Q: What does DFT-r2SCAN give for La5Sn3O [P63/mcm]?
A: The G-modulus is 34.7 GPa, the E is 87.7 GPa, the lateral contraction ratio ν is 0.26, the density ρ is 6.72 g/cm3, the bulk modulus B is 60.7 GPa and the universal anisotropy is 0.12.

Q: What does r2SCAN+rVV10 give for Ca4AsI5 [No. 12]?
A: The minimum Ca–As interatomic distance is 2.90 Å and the minimum Ca–I interatomic distance is 3.10 Å.

Task: estimate the DFT-r2SCAN result for MoRu3 [No. 194].
Answer: size of the Ru NMR quadrupolar coupling C_Q 21.0 MHz and frequency of the uppermost Ru NQR line 6.20 MHz

Q: What does r2SCAN+rVV10 give for PbSn2Br6 [No. 166]?
A: The electron occupation of the 4p subshell per bromine atom is 5.3 and the VBM-referenced center of mass of the occupied Br 4p partial DOS is -2.29 eV.

Q: What does r2SCAN shifted to the HSE06 gap + spin-orbit coupling give for Cs2Pb(SO4)2 [No. 166]?
A: The refractive index extrapolated to infinite wavelength is 1.73, the high-frequency relative permittivity is 3.01, the n(589 nm) is 1.76, the optical anisotropy Δn in the long-wavelength limit is 0.003, the refractive-index anisotropy at 589 nm is 0.004 and the V-number is 45.

Q: What does DFT-r2SCAN give for Mg2Hg2RuO6 [C2/m]?
A: The energy separation to the next valence band of the same spin is 0.28 eV.

Q: What does DFT-r2SCAN give for V6CoRh [No. 200]?
A: The ħω_p is 3.10 eV, the root mean square (RMS) electron velocity on the Fermi surface is 2.99 ×10⁵ m/s and the ρ·λ is 16.4 ×10⁻¹⁶ Ω m².

Task: estimate the DFT-r2SCAN result for In5Sn6 [No. 12].
Answer: electronic density of states at the Fermi level N(E_F) 0.42 per eV per atom

Q: What does DFT-r2SCAN give for Ba4AgAuO [No. 63]?
A: The imaginary part of the dielectric constant due to interband transitions at 3 eV is 4.8 and the imaginary part of the dielectric constant due to interband transitions at 5 eV is 4.2.

Q: What does DFT-r2SCAN give for ScGa2Ge [No. 123]?
A: The imaginary part of the dielectric constant due to interband transitions at 3 eV is 14 and the imaginary part of the dielectric constant due to interband transitions at 5 eV is 8.6.

Q: What does r2SCAN+rVV10 shifted to the HSE06 gap give for PbS2O3 [Pbca]?
A: The lowest photon energy with direct absorption coefficient α_dir ≥ 1 μm⁻¹ is 4.81 eV, the calculated absorption onset relative to the band gap is 0.04 eV, the lowest photon energy with direct absorption coefficient α_dir ≥ 10 μm⁻¹ is 4.97 eV, the α at 589 nm (direct transitions only) is 0.00 per μm and the photovoltaic efficiency limit of a 0.5 μm film from direct optical transitions is 0.0 %.

Task: estimate the r2SCAN+rVV10 result for NaLi2TaSe4 [No. 111].
Answer: electron DOS effective mass 1.8 m₀, effective density of states for electrons at T = 300 K 5.8e+19 per cm³, splitting between the lowest and second-lowest conduction bands 0.07 eV, m_h* 2.2 m₀, valence-band density-of-states effective mass 4.0 m₀ and N_v at 300 K 2e+20 per cm³

Task: estimate the r2SCAN+U+rVV10 shifted to the HSE06 gap result for TiICl2 [No. 38].
Answer: calculated absorption onset relative to the band gap 0.05 eV, lowest photon energy with direct absorption coefficient α_dir ≥ 10 μm⁻¹ 2.94 eV, α at 589 nm (direct transitions only) 0.00 per μm and photovoltaic efficiency limit of a 0.5 μm film from direct optical transitions 11.9 %

Q: What does DFT-r2SCAN give for Na2Cr2O7 [No. 2]?
A: The electron occupation of the 3d subshell per chromium atom is 3.9, the VBM-referenced center of mass of the occupied Cr 3d partial DOS is -3.56 eV, the electron occupation of the 2p subshell per oxygen atom is 4.7 and the VBM-referenced center of mass of the occupied O 2p partial DOS is -2.03 eV.

Task: estimate the r2SCAN+rVV10 shifted to the HSE06 gap result for Cs3AsO3S [No. 11].
Answer: refractive index n along [010] at λ = 589 nm 1.79, n at 589 nm along the indicatrix axis 48° from the crystallographic c axis 1.79 and index of refraction at 40° to the a-axis for a wavelength of 589 nm 1.89

Q: What does DFT-r2SCAN give for Ba3In2Ga3 [No. 194]?
A: The mean imaginary dielectric constant ε₂ due to interband transitions at wavelengths of 800 to 2500 nm is 23.